Formula; Case; Functional; Pt–O distance (bond broken in the reaction) [Å]; Mayer bond order of the reaction's scissile Pt–O bond; H–Si distance (bond broken in the reaction) [Å]; Mayer bond order of the reaction's scissile H–Si bond; Platinum–silicon distance for the bond that the reaction forms [Å]; MBO(Pt–Si) for the bond formed during the reaction
intermediate of the gas-phase silylation Pt(acac)2 + SiH2Cl2 → Pt(SiHCl2)(acac) + Hacac; "singlet, whose only reacting bonds are the old Pt-O and the new Pt-Si; Hacac: acetylacetone (enol), acac: acetylacetonate"; ωB97X-D3(BJ); 1.99; 0.95; 2.54; 0.09; 2.27; 0.97